Q: What does PBEsol give for RbAlSbH (P3m1)?
A: The highest zone-centre vibration of the computed cell is 1579 cm⁻¹.